isotropic Eliashberg theory in r²SCAN gives Ti$_2$Mo$_3$ [No. 139] (spin-orbit: if heavy) a superconducting temperature by isotropic Eliashberg theory of 13.2 K. In experiments on Ti0.4Mo0.6 (alloy, β, Im-3m), the superconducting temperature is 1.4 K (polycrystal, quenched from 1100 °C, magnetic).